First-principles data

tetragonal USc2O5F2 [P4/mmm] | r²SCAN (remark: without LO-TO splitting) | top zone-centre optical mode 687 1/cm
monoclinic As2Se3 [P21/c] | r2SCAN+rVV10 (remark: without LO-TO splitting) | top zone-centre optical mode 282 1/cm